Relaxed structures from a DFT study of Fe on Ge's site at the perfect screw dislocation in Ge (Fd-3m)

They can include metastable forms and reference structures, such as a clean host or a free molecule. Learned potentials proposed many of the starting structures, and made any amorphous part.

The defect in the dipole's cell (FeGe575, charge -2, net moment 4 μB), relaxed in r2SCAN:
576
Lattice="21.2816 -19.7002 2.0054 20.7081 19.7002 -2.014 0 0 16.0607" pbc="T T T"
Ge 30.176 10.252 -1.017
Ge 27.841 9.482 -0.788
Ge 13.867 6.904 -0.655
Ge 13.871 9.363 -0.719
Ge 25.523 6.208 -0.584
Ge 16.188 10.207 -0.583
Ge 23.177 10.282 -0.575
Ge 16.184 12.668 -0.55
Ge 25.489 13.589 -0.614
Ge 18.556 6.136 -0.487
Ge 20.871 6.981 -0.481
Ge 20.859 9.44 -0.525
Ge 23.169 12.744 -0.52
Ge 18.5 13.507 -0.474
Ge 18.591 3.678 -0.337
Ge 18.474 15.966 -0.337
Ge 20.78 16.82 -0.316
Ge 20.714 19.276 -0.058
Ge 16.451 0.378 -0.025
Ge 23.342 0.44 -0.026
Ge 40.806 0.403 0
Ge 14.193 -0.478 0.056
Ge 5.836 0.476 0.096
Ge 30.1 0.579 0.177
Ge 25.769 -3.639 0.442
Ge 14.121 -2.941 0.373
Ge 5.71 2.923 0.381
Ge 36.068 3.621 0.381
Ge 33.754 2.753 0.497
Ge 28.075 -2.759 0.607
Ge 8.044 3.67 0.63
Ge 11.829 -6.296 0.74
Ge 11.842 -3.876 0.658
Ge 8.046 6.15 0.738
Ge 30.446 -6.941 0.904
Ge 31.359 6.977 0.86
Ge 31.365 9.433 0.939
Ge 30.456 -9.417 0.969
Ge 10.357 9.423 1.018
Ge 9.474 -6.989 1.071
Ge 10.361 6.954 1.093
Ge 32.768 -6.155 1.235
Ge 29.008 6.287 1.191
Ge 12.694 10.198 1.24
Ge 32.757 -3.675 1.341
Ge 28.996 3.875 1.262
Ge 26.679 10.286 1.275
Ge 26.677 12.754 1.34
Ge 7.066 -2.773 1.433
Ge 12.755 2.796 1.408
Ge 15.052 6.105 1.402
Ge 24.362 7.005 1.448
Ge 17.363 9.401 1.442
Ge 24.352 9.465 1.416
Ge 15.008 13.486 1.445
Ge 26.709 2.962 1.539
Ge 22.045 6.164 1.534
Ge 17.373 6.941 1.493
Ge 19.68 10.242 1.483
Ge 19.669 12.701 1.527
Ge 21.983 13.544 1.513
Ge 4.753 -3.642 1.564
Ge 35.095 -2.935 1.584
Ge 15.073 3.643 1.558
Ge 10.756 -0.572 1.676
Ge 19.768 2.856 1.705
Ge 22.075 3.705 1.68
Ge 21.95 16.002 1.661
Ge 34.962 -0.486 1.864
Ge 17.548 -0.453 2.042
Ge 24.509 -0.357 2.047
Ge 2.289 0.437 1.987
Ge 12.973 0.367 1.971
Ge 19.85 0.402 1.992
Ge 37.286 0.373 1.978
Ge 26.795 0.557 2.032
Ge 6.969 -0.343 2.127
Ge 20.037 -16.841 2.268
Ge 22.342 -15.985 2.294
Ge 22.28 -3.676 2.328
Ge 17.603 -2.91 2.282
Ge 37.248 2.822 2.342
Ge 22.32 -13.525 2.433
Ge 19.968 -6.991 2.445
Ge 15.296 -3.755 2.382
Ge 24.597 -2.816 2.401
Ge 4.54 3.743 2.393
Ge 17.656 -12.764 2.471
Ge 24.635 -12.681 2.517
Ge 17.652 -10.301 2.525
Ge 19.97 -9.454 2.485
Ge 15.305 -6.212 2.523
Ge 22.285 -6.14 2.465
Ge 15.335 -13.609 2.557
Ge 24.635 -10.22 2.552
Ge 26.955 -6.912 2.642
Ge 10.628 -2.9 2.604
Ge 32.535 3.626 2.627
Ge 12.989 -9.494 2.726
Ge 26.951 -9.372 2.697
Ge 12.993 -7.045 2.735
Ge 30.001 0.54 2.741
Ge 29.275 -6.07 2.847
Ge 29.258 -3.567 2.794
Ge 9.2 3.004 2.764
Ge 32.541 6.096 2.787
Ge 9.101 0.594 3.05
Ge 30.177 10.261 3.004
Ge 8.301 -6.132 3.15
Ge 33.973 -7.047 3.239
Ge 30.194 2.938 3.153
Ge 11.549 6.113 3.172
Ge 8.319 -3.658 3.281
Ge 11.552 3.642 3.319
Ge 27.847 7.011 3.267
Ge 13.863 9.398 3.301
Ge 27.847 9.472 3.261
Ge 31.605 -2.874 3.372
Ge 13.873 6.932 3.366
Ge 16.189 10.214 3.432
Ge 23.174 10.272 3.44
Ge 25.485 13.575 3.389
Ge 18.548 6.128 3.526
Ge 25.526 6.19 3.454
Ge 20.865 6.973 3.531
Ge 20.855 9.432 3.488
Ge 16.179 12.673 3.463
Ge 23.167 12.733 3.492
Ge 18.494 13.515 3.542
Ge 36.274 -3.755 3.586
Ge 3.546 -2.84 3.632
Ge 16.267 2.817 3.625
Ge 25.554 3.732 3.573
Ge 38.583 -2.913 3.691
Ge 23.247 2.886 3.708
Ge 18.579 3.668 3.672
Ge 18.468 15.976 3.68
Ge 20.774 16.824 3.704
Ge 38.524 -0.454 3.928
Fe 28.067 -0.436 3.854
Ge 3.38 -0.394 3.984
Ge 21.02 -0.42 4.026
Ge 16.313 0.37 3.994
Ge 23.306 0.43 4.003
Ge 33.92 0.365 3.994
Ge 40.828 0.399 3.985
Ge 20.692 19.278 3.982
Ge 13.994 -0.493 4.104
Ge 5.637 0.461 4.077
Ge 23.519 -16.809 4.274
Ge 18.855 -16.031 4.31
Ge 18.773 -3.73 4.307
Ge 21.079 -2.876 4.291
Ge 31.667 -0.533 4.264
Ge 18.792 -6.189 4.444
Ge 14.119 -2.941 4.386
Ge 5.709 2.923 4.396
Ge 36.055 3.638 4.412
Ge 18.83 -13.57 4.457
Ge 25.806 -13.501 4.528
Ge 21.147 -12.722 4.451
Ge 21.142 -10.26 4.496
Ge 16.479 -9.491 4.549
Ge 23.46 -9.416 4.545
Ge 16.478 -7.031 4.518
Ge 23.459 -6.953 4.499
Ge 25.806 -3.637 4.474
Ge 33.735 2.793 4.548
Ge 14.16 -12.794 4.613
Ge 25.777 -6.105 4.608
Ge 11.786 -3.689 4.635
Ge 28.128 -12.686 4.702
Ge 14.164 -10.337 4.683
Ge 28.129 -10.228 4.719
Ge 11.783 -6.169 4.742
Ge 7.988 3.857 4.685
Ge 28.1 -2.707 4.756
Ge 8.001 6.277 4.769
Ge 30.458 -6.977 4.906
Ge 31.348 6.931 4.862
Ge 31.352 9.4 4.947
Ge 30.457 -9.44 4.972
Ge 10.362 9.429 5.035
Ge 9.467 -6.974 5.098
Ge 10.357 6.968 5.102
Ge 32.815 -6.29 5.234
Ge 29.037 6.104 5.211
Ge 32.824 -3.869 5.303
Ge 29.033 3.612 5.288
Ge 12.693 10.21 5.286
Ge 26.66 10.309 5.287
Ge 7.075 -2.815 5.416
Ge 15.05 6.09 5.414
Ge 24.345 9.464 5.433
Ge 26.66 12.766 5.359
Ge 12.765 2.758 5.455
Ge 26.723 2.79 5.545
Ge 22.036 6.165 5.549
Ge 17.37 6.935 5.509
Ge 24.351 7.004 5.463
Ge 17.362 9.398 5.455
Ge 19.682 10.241 5.495
Ge 19.673 12.702 5.537
Ge 15.013 13.484 5.468
Ge 21.991 13.548 5.525
Ge 4.758 -3.663 5.566
Ge 35.103 -2.941 5.596
Ge 15.081 3.622 5.577
Ge 9.07 0.549 5.694
Ge 19.757 2.856 5.717
Ge 22.064 3.706 5.687
Ge 21.961 16.009 5.672
Ge 26.821 0.281 5.78
Ge 35.159 -0.478 5.903
Ge 17.542 -0.457 6.006
Ge 6.854 -0.39 5.992
Ge 24.482 -0.405 6.045
Ge 19.827 0.4 5.976
Ge 37.423 0.372 5.995
Ge 12.857 0.323 6.134
Ge 2.285 0.434 6.054
Ge 20.041 -16.847 6.277
Ge 22.347 -15.997 6.304
Ge 22.243 -3.701 6.337
Ge 17.592 -2.913 6.287
Ge 37.268 2.817 6.346
Ge 22.324 -13.537 6.446
Ge 15.288 -3.764 6.401
Ge 24.547 -2.854 6.392
Ge 4.537 3.739 6.405
Ge 17.653 -12.76 6.49
Ge 24.638 -12.693 6.532
Ge 17.648 -10.301 6.542
Ge 19.965 -9.459 6.503
Ge 19.957 -7.001 6.464
Ge 15.301 -6.222 6.529
Ge 22.27 -6.157 6.479
Ge 15.334 -13.601 6.585
Ge 24.63 -10.237 6.568
Ge 9.2 2.873 6.631
Ge 12.975 -9.506 6.709
Ge 26.956 -9.426 6.707
Ge 12.978 -7.044 6.699
Ge 26.95 -6.964 6.651
Ge 29.283 -3.735 6.749
Ge 32.494 3.625 6.686
Ge 10.63 -3.025 6.767
Ge 32.517 6.099 6.813
Ge 29.282 -6.182 6.871
Ge 31.687 -0.621 6.921
Ge 30.171 10.241 7.011
Ge 10.728 -0.616 7.063
Ge 8.28 -6.129 7.174
Ge 31.62 -3.035 7.235
Ge 11.528 6.107 7.181
Ge 27.837 7.003 7.22
Ge 27.839 9.459 7.238
Ge 33.974 -7.034 7.301
Ge 8.28 -3.661 7.328
Ge 30.18 2.855 7.34
Ge 11.511 3.633 7.304
Ge 13.871 9.36 7.31
Ge 25.532 6.148 7.439
Ge 13.867 6.902 7.375
Ge 16.188 10.205 7.448
Ge 25.488 13.589 7.416
Ge 18.554 6.136 7.543
Ge 20.869 6.98 7.548
Ge 20.857 9.44 7.505
Ge 23.175 10.282 7.455
Ge 16.186 12.666 7.479
Ge 23.167 12.744 7.511
Ge 36.277 -3.759 7.597
Ge 3.567 -2.843 7.638
Ge 25.556 3.674 7.555
Ge 18.501 13.507 7.556
Ge 38.581 -2.912 7.716
Ge 16.282 2.825 7.652
Ge 23.233 2.877 7.711
Ge 18.588 3.678 7.691
Ge 18.476 15.966 7.692
Ge 20.781 16.822 7.714
Ge 33.826 0.313 7.856
Ge 38.526 -0.457 7.989
Ge 3.52 -0.393 8.006
Ge 20.968 -0.428 8.028
Ge 27.805 -0.419 8
Ge 16.45 0.377 8.003
Ge 23.262 0.423 7.984
Ge 40.809 0.403 8.025
Ge 20.716 19.277 7.968
Ge 14.191 -0.478 8.086
Ge 5.837 0.475 8.126
Ge 23.512 -16.808 8.299
Ge 18.865 -16.026 8.32
Ge 18.756 -3.73 8.321
Ge 21.061 -2.882 8.302
Ge 30.024 0.532 8.289
Ge 14.12 -2.942 8.402
Ge 5.71 2.921 8.411
Ge 36.063 3.617 8.414
Ge 18.836 -13.568 8.469
Ge 21.15 -12.723 8.462
Ge 21.141 -10.265 8.509
Ge 16.464 -7.035 8.536
Ge 23.451 -6.964 8.511
Ge 18.779 -6.19 8.459
Ge 25.752 -3.669 8.459
Ge 33.748 2.748 8.532
Ge 25.808 -13.504 8.552
Ge 14.141 -12.783 8.633
Ge 16.47 -9.495 8.565
Ge 23.458 -9.422 8.558
Ge 25.771 -6.129 8.612
Ge 28.076 -2.828 8.626
Ge 14.143 -10.314 8.697
Ge 11.841 -3.88 8.688
Ge 8.044 3.667 8.662
Ge 28.122 -12.671 8.77
Ge 28.126 -10.218 8.768
Ge 11.826 -6.301 8.77
Ge 8.046 6.146 8.771
Ge 30.469 -6.998 8.936
Ge 31.347 6.962 8.89
Ge 30.467 -9.457 9.004
Ge 31.356 9.422 8.969
Ge 9.471 -6.997 9.101
Ge 10.363 6.946 9.131
Ge 10.361 9.41 9.059
Ge 28.994 6.263 9.222
Ge 32.78 -6.176 9.264
Ge 28.983 3.841 9.292
Ge 12.697 10.19 9.273
Ge 26.678 10.281 9.297
Ge 32.781 -3.697 9.357
Ge 12.754 2.797 9.441
Ge 15.052 6.105 9.434
Ge 24.354 9.454 9.437
Ge 26.676 12.751 9.366
Ge 7.066 -2.773 9.464
Ge 17.372 6.941 9.524
Ge 24.365 6.988 9.46
Ge 17.362 9.401 9.473
Ge 19.679 10.243 9.513
Ge 15.013 13.481 9.476
Ge 21.982 13.547 9.543
Ge 4.752 -3.642 9.595
Ge 35.11 -2.941 9.612
Ge 26.705 2.896 9.594
Ge 15.072 3.643 9.59
Ge 22.044 6.161 9.562
Ge 19.668 12.701 9.558
Ge 10.758 -0.572 9.708
Ge 19.764 2.854 9.734
Ge 22.072 3.702 9.703
Ge 21.949 16.004 9.692
Ge 34.985 -0.491 9.881
Ge 26.634 0.433 9.941
Ge 24.372 -0.404 10.046
Ge 2.29 0.438 10.016
Ge 12.975 0.368 10.003
Ge 19.833 0.399 10.027
Ge 37.302 0.371 10.001
Ge 17.536 -0.455 10.077
Ge 6.968 -0.343 10.158
Ge 20.037 -16.842 10.296
Ge 22.342 -15.986 10.323
Ge 22.238 -3.701 10.347
Ge 17.596 -2.913 10.314
Ge 15.29 -3.758 10.414
Ge 24.544 -2.85 10.397
Ge 37.254 2.821 10.37
Ge 4.541 3.743 10.423
Ge 22.319 -13.527 10.463
Ge 17.651 -12.77 10.501
Ge 24.634 -12.685 10.547
Ge 19.963 -9.463 10.515
Ge 19.955 -7.003 10.475
Ge 22.269 -6.158 10.491
Ge 15.33 -13.614 10.587
Ge 17.646 -10.308 10.556
Ge 24.633 -10.225 10.582
Ge 15.3 -6.216 10.554
Ge 10.629 -2.902 10.634
Ge 26.951 -9.382 10.727
Ge 26.956 -6.924 10.668
Ge 32.543 3.635 10.668
Ge 12.982 -9.503 10.756
Ge 12.987 -7.051 10.766
Ge 29.309 -3.658 10.754
Ge 9.2 3.003 10.795
Ge 32.542 6.104 10.818
Ge 29.295 -6.131 10.867
Ge 30.092 0.584 10.933
Ge 30.176 10.263 11.033
Ge 9.102 0.593 11.082
Ge 8.3 -6.133 11.178
Ge 30.194 2.996 11.215
Ge 11.549 6.112 11.209
Ge 33.981 -7.057 11.271
Ge 8.319 -3.659 11.311
Ge 27.843 7.019 11.292
Ge 13.864 9.398 11.336
Ge 27.844 9.478 11.286
Ge 31.628 -2.905 11.383
Ge 11.551 3.641 11.355
Ge 13.873 6.932 11.399
Ge 25.485 13.575 11.416
Ge 25.523 6.193 11.473
Ge 20.856 9.432 11.516
Ge 16.189 10.214 11.465
Ge 23.174 10.272 11.461
Ge 16.179 12.673 11.498
Ge 23.167 12.733 11.517
Ge 36.281 -3.76 11.617
Ge 25.542 3.736 11.595
Ge 18.549 6.128 11.556
Ge 20.866 6.972 11.56
Ge 18.494 13.516 11.574
Ge 38.588 -2.914 11.722
Ge 3.545 -2.839 11.663
Ge 16.267 2.817 11.657
Ge 23.238 2.889 11.737
Ge 18.58 3.667 11.704
Ge 18.467 15.976 11.714
Ge 20.773 16.825 11.736
Ge 27.971 -0.343 11.898
Ge 38.536 -0.455 11.955
Ge 3.378 -0.393 12.015
Ge 16.315 0.37 12.033
Ge 23.287 0.436 12.038
Ge 33.975 0.371 12.012
Ge 40.836 0.401 12.013
Ge 20.691 19.279 12.016
Ge 13.996 -0.494 12.14
Ge 21.006 -0.421 12.064
Ge 5.636 0.463 12.108
Ge 23.519 -16.808 12.304
Ge 18.86 -16.03 12.339
Ge 18.769 -3.731 12.34
Ge 21.075 -2.877 12.323
Ge 31.763 -0.577 12.289
Ge 14.12 -2.941 12.42
Ge 5.709 2.924 12.427
Ge 36.067 3.642 12.442
Ge 18.832 -13.569 12.487
Ge 21.148 -12.72 12.481
Ge 21.142 -10.259 12.526
Ge 16.477 -7.031 12.549
Ge 23.456 -6.951 12.525
Ge 18.791 -6.189 12.475
Ge 25.748 -3.637 12.474
Ge 25.806 -13.501 12.559
Ge 14.162 -12.792 12.644
Ge 16.479 -9.491 12.579
Ge 23.461 -9.414 12.574
Ge 25.776 -6.105 12.628
Ge 28.065 -2.772 12.601
Ge 33.751 2.797 12.579
Ge 28.129 -12.686 12.733
Ge 14.164 -10.335 12.714
Ge 11.787 -3.689 12.666
Ge 7.989 3.858 12.716
Ge 28.129 -10.228 12.752
Ge 11.783 -6.169 12.773
Ge 8.002 6.279 12.8
Ge 30.462 -6.98 12.946
Ge 31.358 6.952 12.895
Ge 30.457 -9.442 13.01
Ge 31.357 9.416 12.978
Ge 9.467 -6.972 13.127
Ge 10.355 6.974 13.137
Ge 10.359 9.438 13.073
Ge 29.039 6.157 13.247
Ge 32.821 -6.297 13.264
Ge 32.828 -3.878 13.34
Ge 29.041 3.683 13.338
Ge 12.691 10.214 13.319
Ge 26.66 10.315 13.315
Ge 7.074 -2.813 13.444
Ge 15.052 6.09 13.446
Ge 26.66 12.77 13.387
Ge 12.766 2.756 13.487
Ge 17.372 6.935 13.54
Ge 24.349 7.017 13.484
Ge 17.364 9.398 13.487
Ge 24.344 9.473 13.456
Ge 19.684 10.241 13.526
Ge 15.01 13.487 13.501
Ge 4.758 -3.663 13.595
Ge 35.108 -2.941 13.624
Ge 26.71 2.922 13.608
Ge 15.082 3.622 13.609
Ge 22.038 6.169 13.579
Ge 19.674 12.702 13.568
Ge 21.992 13.546 13.554
Ge 9.069 0.549 13.725
Ge 19.76 2.857 13.748
Ge 22.065 3.71 13.721
Ge 21.961 16.008 13.702
Ge 35.188 -0.478 13.933
Ge 26.838 0.479 13.925
Ge 17.552 -0.455 14.046
Ge 6.852 -0.389 14.023
Ge 24.522 -0.379 14.048
Ge 19.841 0.403 14.024
Ge 37.444 0.374 14.025
Ge 2.284 0.435 14.086
Ge 12.857 0.323 14.167
Ge 20.045 -16.845 14.307
Ge 22.35 -15.994 14.334
Ge 17.599 -2.91 14.324
Ge 15.293 -3.76 14.434
Ge 22.26 -3.681 14.368
Ge 24.571 -2.827 14.429
Ge 37.277 2.819 14.377
Ge 4.538 3.743 14.436
Ge 22.327 -13.533 14.477
Ge 17.658 -12.755 14.52
Ge 19.971 -9.45 14.534
Ge 19.966 -6.99 14.494
Ge 22.282 -6.142 14.509
Ge 15.34 -13.596 14.615
Ge 24.641 -12.687 14.563
Ge 17.654 -10.295 14.573
Ge 24.634 -10.228 14.598
Ge 15.305 -6.218 14.561
Ge 12.98 -9.497 14.74
Ge 26.959 -9.41 14.735
Ge 12.982 -7.037 14.729
Ge 26.952 -6.943 14.678
Ge 9.2 2.874 14.661
Ge 32.513 3.647 14.709
Ge 29.258 -3.638 14.753
Ge 10.63 -3.024 14.797
Ge 32.53 6.118 14.842
Ge 29.271 -6.114 14.875
Ge 31.733 -0.612 14.905
Ge 10.727 -0.615 15.094
Ge 8.281 -6.126 15.204
Ge 11.529 6.107 15.211
Ge 33.969 -7.028 15.34
Ge 31.619 -3.014 15.257
Ge 11.511 3.633 15.333
Ge 27.839 7.033 15.261
Ge 8.28 -3.658 15.357
Ge 30.201 2.908 15.358
Ge 36.27 -3.756 15.633
Ge 25.536 3.76 15.604
Ge 38.576 -2.911 15.749
Ge 3.567 -2.844 15.668
Ge 16.285 2.825 15.682
Ge 23.241 2.893 15.746
Ge 33.849 0.321 15.876
Ge 38.523 -0.457 16.029
Ge 3.519 -0.393 16.037
Ge 21.025 -0.413 16.068
Ge 27.85 -0.325 16.08
Ge 23.513 -16.806 16.331
Ge 21.089 -2.868 16.343
Ge 18.872 -16.022 16.351
Ge 18.777 -3.718 16.355
Ge 18.841 -13.563 16.499
Ge 21.154 -12.717 16.492
Ge 21.147 -10.257 16.539
Ge 23.461 -6.949 16.543
Ge 18.791 -6.179 16.491
Ge 25.809 -13.499 16.583
Ge 16.478 -9.485 16.596
Ge 23.463 -9.41 16.589
Ge 16.475 -7.026 16.566
Ge 25.779 -6.106 16.643
Ge 14.152 -12.77 16.662
Ge 14.152 -10.303 16.727
Ge 28.123 -12.662 16.8
Ge 28.125 -10.207 16.797
